Calculated properties

Calculations on orthorhombic Hf3SnO8 (Immm) with r2SCAN meta-GGA yield an E_f of -3.3 eV per atom.

Calculations on LaMo5ReSe2S6 (P1) with r2SCAN meta-GGA yield a volume of 19 Å³/atom.

Calculations on trigonal Li4Cu3Ge2C6 (P321) (spin-orbit: if heavy) with phonons alone in r2SCAN, at 300 K yield a r2SCAN electron-phonon resistivity at 300 K, SOC-corrected where applicable of 16.12 μΩ-cm and an electron MFP at 300 K (r²SCAN, incl. SOC correction if any) of 25.7 nm.

Calculations on CuSbSe (Pmn21) with r2SCAN meta-GGA yield a modulus of rigidity (G) of 22 GPa and an E-modulus of 60 GPa.

Calculations on orthorhombic Ba2La4CuPtO10 (Cmmm) with r2SCAN+U yield a modulus of rigidity (G) of 53 GPa and an E-modulus of 140 GPa.

Calculations on monoclinic Pb4Cu2Se3S2 (C2/m) (treated as non-magnetic) with r2SCAN meta-GGA yield an E_f of -0.5 eV per atom.

With r2SCAN+rVV10, we obtain for tetragonal PbLa2S4 (I-42d) a modulus of rigidity (G) of 33 GPa and an E-modulus of 86 GPa.

Calculations on tetragonal FeCo2Be (P4/mmm) with r2SCAN meta-GGA yield an E_f of -0.2 eV per atom.

With r2SCAN meta-GGA, we obtain for Ta3Ru2 (C2/m) a bulk elastic modulus of 257 GPa.

Calculations on cubic Ta3Be2GaC (F-43m) with r2SCAN meta-GGA yield a density of 11.58 g/cm³, a decomposition energy ΔEd (compound minus competing phases) of 101 meV/atom, a cohesive energy Ec of 6.36 eV per atom and a N(EF) of 0.31 per eV per atom.

Calculations on rhombohedral Ti3Ni20P6 (R3m) with r2SCAN meta-GGA yield a spin polarization of the current (negative for minority spin) of 0.00 %, a minimum plasma energy ħω_p over all directions of 1.33 eV, a free-carrier plasma frequency along the direction where it is highest of 1.38 eV, a ρλ product of 32.4 10⁻¹⁶ Ω m², a ρλ along the best axis of 32.3 10⁻¹⁶ Ω m² and a resistivity scaling figure of merit ρ0 × λ (worst axis) of 32.6 10⁻¹⁶ Ω m².

Calculations on monoclinic IrSiSe (P21/c) (carriers: electrons) with HSE06 hybrid DFT yield a me* (HSE06, lightest direction) of 0.43 m0, a HSE06 conduction-band effective mass in the heavy-mass direction of 0.88 m0, an assured DOS mass md* for electrons from HSE06 of 1.32 m0, a Nv*K* (electrons, HSE06) of 3.9, an assured Fermi surface complexity factor for electrons from HSE06 of 3.9 and a minimum vertical separation between the two lowest conduction bands near the CBM (HSE06) of 0.17 eV.

Calculations on YSc2ON2 (P3m1) with r2SCAN meta-GGA yield a density of 5.03 g/cm³, a decomposition energy ΔEd (compound minus competing phases) of 59 meV/atom, a cohesive energy Ec of 6.59 eV per atom and a N(EF) of 0.17 per eV per atom.

With r2SCAN meta-GGA, we obtain for CaY3O2N2 (P4/mmm) an E_f of -2.6 eV per atom.

When SiC (hexagonal, P63mc) is measured, the mean surface energy is 3 J/m². Calculations on 10H-silicon carbide(01-11) surface (P3m1) with r2SCAN meta-GGA (remark: may be polar) yield a surface energy per unit area of 3.4 J m⁻².

With r2SCAN+U, we obtain for Cr16O25 (P-3) a maximum local magnetic moment of 2.42 μB, a magnetisation μ0M of 0.00 T and an energy by which FM order is favored over the best competing order of -41 meV per magnetic atom.